Computed values

| Compound | Symmetry | System | Method | Remark | Result | measured |
|---|---|---|---|---|---|---|
| PbY7Bi8Te24 | R3m | - | RPBE | on (0001) | PZC (RPBE) 0.94 V; Cdl (RPBE) 9.5 μF/cm² | - |
| lead(IV) oxide (PbO2) | P-1 | - | DFT (r2SCAN) | - | enthalpy of formation -0.9 eV atom⁻¹ | PbO2 (tetragonal, P42/mnm): formation enthalpy -277 kJ/mol |
| Hf2CuSi2PSe | P4/nmm | - | r²SCAN+rVV10 | - | bulk elastic modulus 112 GPa | - |
| bismuth oxytelluride (Bi2O2Te) | I4/mmm | (001) surface | r²SCAN+rVV10 | may be polar | surface energy σ 1.2 J m-2 | - |
| HgAu2O(CO3) | P1 | - | r²SCAN+rVV10 | - | atomic volume 16 Å^3/atom | - |
| ScZrC | Imma | - | DFT (r2SCAN) | - | shear modulus 64 GPa; Young's modulus (Y) 161 GPa | - |
| delta3-molybdenum mononitride | - | (10-11) surface | DFT-PBEsol | - | surface energy σ 2.5 J m-2 | - |
| Li8NbO6 | P-1 | - | DFT (r2SCAN) | - | maximum local magnetic moment 0.45 μ_B; saturation magnetisation μ_0M_s 0.00 T; energy advantage of parallel spin alignment over the best alternative arrangement -4 meV per magnetic atom | - |
| MnSn2O5 | Cc | (10-1) surface | DFT (r2SCAN) | - | surface energy σ 1.1 J m-2 | - |
| zinc thioaluminate (ZnAl2S4) | Fd-3m | H_i | the study of a defect (r²SCAN, against HSE06's band edges) | - | defect formation enthalpy at mid-gap EF under the growth conditions most favourable to the defect 1.90 eV; H⁺ interstitial formation energy at the valence band edge 0.19 eV | - |
| CeBC | Cmcm | - | DFT (r2SCAN) | - | atomic volume 14 Å^3/atom | - |
| Ba3Hf5O13 | Pmma | (001) surface | DFT (r2SCAN) | - | E_vac − E_VBM 5.0 eV | - |
| Fe3Ni2Si3 | P63/mcm | - | DFT (r2SCAN) | - | atomic volume 11 Å^3/atom | - |
| Hf2CO | Fd-3m | (100) surface | DFT (r2SCAN) | - | E_vac − EF 2.1 eV | - |
| BaCa2(AsO4)2 | R-3 | v_O^0 | hybrid DFT (HSE06) | - | change in total cell magnetization due to one vacancy 0.00 μ_B | - |
| Cs8Li5Cu3Te8 | P-4m2 | - | HSE06+D3 | - | enthalpy of formation -1.0 eV atom⁻¹ | - |
| zinc silicon nitride (ZnSiN2) | P-4m2 | - | hybrid DFT (HSE06) | - | magnetic moment per atom 0.0 μ_B/atom | - |
| Ba24In15SbP32 | P1 | - | DFT (r2SCAN) | - | enthalpy of formation -1.0 eV atom⁻¹ | - |
| Zr4Mn3Fe3Ni2 | P-6m2 | - | the RPA on formation and cohesion (on r²SCAN's orbitals) | from hcp Zr and α-Mn | ACFDT-RPA formation energy -0.22 eV atom⁻¹ | - |
| CsTa8B2Te8 | P422 | - | DFT (r2SCAN) | - | density 8.44 g/cc; energy above the convex hull of competing phases -15 meV atom⁻¹; cohesive energy 5.61 eV atom⁻¹; density of states at the Fermi level 0.47 per eV per atom | - |
| α-Sr2VO4 | I4/mmm | (001) surface | RPBE | - | RPBE-calculated hydrogen adsorption energy ΔE_H* -0.08 eV; RPBE-calculated adsorption energy E_ads for OH -0.43 eV; RPBE adsorption energy difference ΔE_H − ΔE_OH 0.35 eV | - |
| Li2HgSiC2 | I-42d | - | DFT (r2SCAN) | - | optical dielectric constant calculated with r2SCAN 10.31 | - |
| Li2BiSbO6 | P2/c | (110) surface | DFT (r2SCAN) | may be polar | surface energy σ 1.1 J m-2 | - |
| Ba3Nb8HO13 | Cmmm | - | DFT (r2SCAN) | - | bulk elastic modulus 180 GPa | - |